Compound & Symmetry & Case & Theory & Density of states N(E) averaged over approximately E$_{F}$ ± 0.2 eV [states/eV per atom] \\
\hline
(110)-oriented tetragonal Ta$_{2}$N surface & I4$_{1}$/amd, #141 & 6.2 Å thick film & optB86b-vdW & 0.840 \\